* AlLuMgO₄ (space group #160), (112̄0) surface, 6.7 Å film: optB88-vdW ionization energy 5.70 eV
* Al₂HgInNb₈C₄ (space group #44): r2SCAN E_f -0.56 eV per atom
* Zr₂Au₃AgK₄S₈ (space group #5): r2SCAN (remark: doubtful: it includes the strain energy of another functional's geometry) alloy formation enthalpy from the C222 parent compounds K₂Ag₂ZrS₄ and K₂Au₂ZrS₄ 0.132 meV atom⁻¹
* layered perovskite RuSr₂O₄ (space group #139), (001) surface, 6.3 Å film: v2-sregTM mean density of states in a window of roughly ±0.2 eV centred on EF 0.542 states/eV per atom
* RuCa₂Si₂ (space group #12): r2SCAN+rVV10 E_f -0.62 eV per atom
* Y8C3N (space group R-3m), neutral N-on-C antisite, 24-atom cell, from the pure elements: PBEsol energy of formation -2.60 eV
* TaHfSi₂C₄ (space group #156), (112̄0) surface, 6.5 Å film: r2SCAN+SOC conduction band minimum below the vacuum level 3.23 eV
* PtNbS₂TeSe (space group #1): HSE06+D3(BJ) computed energy gap 0.00 eV
* FeCrV₆ (space group #123): PBEsol reflectivity at 589 nm 63.96 %, 589 nm refractive index 3.530, extinction coefficient κ (λ = 589 nm) 4.319, 193 nm refractive index 0.697, extinction coefficient κ (λ = 193 nm) 2.359
* SnSb₃ (space group #166), Al_Sb center, 1 in 24: vdW-DF-C09 (remark: doubtful: it includes the strain energy of another functional's geometry) substitutional energy 0.37 eV
* Heusler InAu₂Hf, Zn_In center, 1 in 8: SCAN+rVV10 mean density of states in a window of roughly ±0.4 eV centred on EF 0.264 states/eV per atom
* NdTe, (001)-oriented slab, about 10 Å thick, with La for the outermost Nd: PBEsol (remark: doubtful) mean density of states in a window of roughly ±0.2 eV centred on EF 1.430 states/eV per atom